Simulation summary

HSE gives a Ga atom (bonded to 3 N at 1.97 to 2.07 Å and 1 Ga at 2.65 Å; 1.9 Å from the defect's centre; 4.5 Å into the GaN from the interface) (the lower in binding energy of 2 such) at an N vacancy (charge -1; 3.4 Å into the GaN from the interface) in a stack of (1-100) GaN capped with SiO2 (remark: one small model of the interface) an intrinsic-atomic-orbital (IAO) charge of Ga (ground state) of 0.54 e.

HSE gives an added Ga atom (bonded to 3 Ga at 2.39 to 2.54 Å and 1 Al at 2.56 Å; 4.9 Å into the Al0.25Ga0.75As from the interface) at Ga on As's site (charge 0; spin moment 2 μB; 4.9 Å into the Al0.25Ga0.75As from the interface) in a stack of fully strained Al0.25Ga0.75As epilayer on GaAs(001) (remark: one small model of the interface; the alloy is an ordered stand-in) an intrinsic-atomic-orbital (IAO) charge of Ga (ground state) of -0.21 e.

HSE gives a Ga atom (bonded to 4 N at 1.94 to 1.98 Å; 2.0 Å from the defect's centre; 1.6 Å into the GaN from the interface at the N face (000-1) of GaN) at an N dangling bond (backed by three Ga) (charge 0; spin moment 1 μB; 1.2 Å into the GaN from the interface at the N face (000-1) of GaN) in a stack of (0001) GaN capped with HfO2 (remark: one small model of the interface) an intrinsic-atomic-orbital (IAO) charge of Ga (ground state) of 0.78 e.

HSE gives a Ga atom (bonded to 1 H at 1.92 Å and 4 N at 1.96 to 2.02 Å; bonded to the added H; 5.8 Å into the Al0.25Ga0.75N from the interface at the metal face (0001) of Al0.25Ga0.75N) at interstitial H (charge -1; 5.1 Å into the Al0.25Ga0.75N from the interface at the metal face (0001) of Al0.25Ga0.75N) in a stack of Al0.25Ga0.75N capped with Si3N4 on its polar surfaces (remark: one small model of the interface) an intrinsic-atomic-orbital (IAO) charge of Ga (ground state) of 0.83 e.